rhombohedral SmSI(0001) on top of tetragonal InGaAs2(100) [zincblende (110)], coincidence cell 2 was studied in r²SCAN+rVV10 with HSE06 band edges (remark: 4f levels left out), where its valence band offset ΔEv (positive if lower in InGaAs2) equals -2.00 eV and its conduction band offset ΔEc (positive if lower in InGaAs2) equals 0.616 eV.
a hexagonal tantalum diboride (0001) contact on orthorhombic zinc silicon nitride (010) was studied in r²SCAN+rVV10 with HSE06 band edges (remark: this method failed a lab check: a barrier's change between two metals on one substrate), where its Schottky barrier Φn equals 1.68 eV and its Schottky barrier Φp equals 3.20 eV.
Within r²SCAN+rVV10 with HSE06 band edges, orthorhombic Ca3GeO(110) on top of orthorhombic strontium yttrium oxide (100) is found to have a valence band offset ΔEv (positive if lower in SrY2O4) of 4.35 eV and a conduction band offset ΔEc (positive if lower in SrY2O4) of -0.343 eV.
Within r²SCAN+rVV10 with HSE06 band edges, I4/mmm Ba2SnO4(001) on Fd-3m Ge(110), fit 3 is found to have a valence band offset ΔEv (positive if lower in Ge) of -2.66 eV and a conduction band offset ΔEc (positive if lower in Ge) of 1.09 eV.
Within r²SCAN+rVV10 with HSE06 band edges, a cubic Ti3AlN(111) contact on rhombohedral MgPdF6(0001) (remark: this method failed a lab check: a barrier's change between two metals on one substrate) is found to have a Schottky barrier Φn of 0.738 eV and a Schottky barrier Φp of 3.50 eV.
Within DFT (r2SCAN), the Ni-Cu-Al compound NiCuAl (space group P3m1) is found to have a density of 7.06 g/cm^3, a decomposition energy (negative if stable) of 63 meV/atom, an E_coh of 4.43 eV atom⁻¹ and a DOS(EF) of 0.43 per eV per atom.
a film of monoclinic strontium germanate (10-1) on silica(001) (I-42d), coincidence cell 2 was studied in r²SCAN+rVV10, where its minimum distance across the interface d_min equals 1.62 Å and its interface dipole Δ equals -2.28 eV.
Within DFT (r2SCAN), the thallium indium sulfide TlInS2 (space group R-3m) is found to have an incompressibility of 54 GPa.
Within DFT (r2SCAN), the yttrium zirconium nitride Y3ZrN4 (space group Cmmm) is found to have a V/N of 13.8 Å^3/atom.
Within r²SCAN+rVV10, a film of hexagonal zinc(0001) on trigonal strontium metaantimonate (11-20) is found to have a minimum distance across the interface d_min of 1.92 Å and an interface dipole Δ of -0.497 eV.
Within r²SCAN+rVV10, a film of cubic zinc selenide (110) on orthorhombic calcium zirconate (010), coincidence cell 4 is found to have a W_sep of 0.903 J/m^2, a minimum distance across the interface d_min of 2.02 Å and an interface dipole Δ of 1.63 eV.
Within r²SCAN+rVV10 with HSE06 band edges, cubic copper(I) iodide (110) on top of cubic zirconium oxysulfide (110) is found to have a valence band offset ΔEv (positive if lower in ZrOS) of 1.59 eV and a conduction band offset ΔEc (positive if lower in ZrOS) of 0.666 eV.
Within r²SCAN+rVV10, a film of cubic silver(100) on cubic strontium oxide (100) (remark: this method failed a lab check: work of separation) is found to have a W_sep of 0.686 J/m^2.
Within r²SCAN+rVV10 with HSE06 band edges, a cubic zirconium nitride (100) contact on cubic calcium oxide (100) (remark: this method failed a lab check: a barrier's change between two metals on one substrate) is found to have a Schottky barrier Φn of 0.653 eV and a Schottky barrier Φp of 4.66 eV.
the yttrium oxybromide/antimonene vdW heterojunction was studied in r²SCAN+rVV10 with HSE06 band edges, where its conduction band offset ΔEc (positive if lower in antimonene) equals 1.22 eV.
the strontium zinc oxide SrZn2O3 (space group Immm) was studied in DFT (r2SCAN), where its ΔEf equals -2.06 eV atom⁻¹.
Within r²SCAN+rVV10 with HSE06 band edges, cubic strontium fluoride (110) on top of hexagonal MgMoN2(10-12) is found to have a valence band offset ΔEv (positive if lower in MgMoN2) of -6.13 eV and a conduction band offset ΔEc (positive if lower in MgMoN2) of 1.66 eV.
Within r²SCAN+rVV10, a film of orthorhombic SrSn(010) on cubic indium antimonide (110) (remark: this method failed a lab check: work of separation) is found to have a W_sep of 0.699 J/m^2.
Within r²SCAN+rVV10 with HSE06 band edges, the WSi2N4/SnSb2Te4 vdW heterojunction (remark: this method failed a lab check: barrier for holes) is found to have a valence band offset ΔEv (positive if lower in WSi2N4) of 0.749 eV.
I4/m Nb5Se4(110) on Pnma InSbS3(001) was studied in r²SCAN+rVV10, where its minimum distance across the interface d_min equals 2.62 Å and its interface dipole Δ equals -0.575 eV.
Within DFT (r2SCAN), CuZrSiAs (space group P4/nmm) is found to have a ΔEf of -0.68 eV atom⁻¹.
Within r²SCAN+rVV10 with HSE06 band edges, cubic cadmium sulfide (100) on top of cubic strontium oxide (100) is found to have a valence band offset ΔEv (positive if lower in SrO) of 0.368 eV and a conduction band offset ΔEc (positive if lower in SrO) of -2.30 eV.
a lithium/beryllium telluride (001) Schottky junction was studied in r²SCAN with HSE06 band edges (remark: this method failed a lab check: a barrier's change between two contacts on one III–V crystal; this method failed a lab check: a barrier's change between two nitrides or other such compounds on Si or Ge), where its Schottky barrier Φn equals 0.480 eV and its Schottky barrier Φp equals 1.93 eV.
amorphous Al0.5Zr0.5O1.07N0.46 on GaN was studied in dielectric-dependent PBE0 (remark: a learned potential made the glass), where its computed forbidden gap width of the dielectric equals 4.40 eV.
cubic boron phosphide (110) on top of rhombohedral AgScO2(01-12), coincidence cell 4 was studied in r²SCAN+rVV10 with HSE06 band edges, where its valence band offset ΔEv (positive if lower in AgScO2) equals 1.77 eV and its conduction band offset ΔEc (positive if lower in AgScO2) equals 0.193 eV.
Within r²SCAN+rVV10, a film of rhombohedral PtCoO2(0001) on orthorhombic Ca3VN3(010), coincidence cell 2 (remark: this method failed a lab check: work of separation) is found to have a W_sep of 3.35 J/m^2.
the MoSTe/molybdenum ditelluride vdW heterojunction was studied in HSE06 with r²SCAN's spin-orbit shift, where its computed energy gap of MoTe2 equals 1.37 eV and its computed energy gap of MoSTe equals 1.49 eV.
the indium oxybromide/molybdenum disulfide vdW heterojunction was studied in r²SCAN+rVV10 with HSE06 band edges, where its conduction band offset ΔEc (positive if lower in MoS2) equals -0.112 eV.
Within DFT (r2SCAN), the Li-Ti-Al compound LiTiAl6 (space group Fm-3m) is found to have an incompressibility of 95 GPa.
Pbcn Mo2C(111) on I4/mmm Sr4As2O(001) was studied in r²SCAN+rVV10 with HSE06 band edges (remark: this method failed a lab check: a barrier's change between two metals on one substrate), where its Schottky barrier Φn equals 0.330 eV and its Schottky barrier Φp equals 1.42 eV.
Within r²SCAN+rVV10, a film of tetragonal CoGa3(111) on cubic copper(111), coincidence cell 2 is found to have a W_sep of 2.61 J/m^2, a minimum distance across the interface d_min of 2.38 Å and a contact potential Vc of -0.270 eV.
Pd(111) on TiO2(101) (anatase structure) was studied in r²SCAN+rVV10 (remark: this method failed a lab check: a work of adhesion's change between two substrates), where its W_sep equals 0.930 J/m^2, its interfacial work of adhesion (bounded above by 2γ of the metal) equals 0.933 J/m^2 and its wetting angle equals 120 degrees.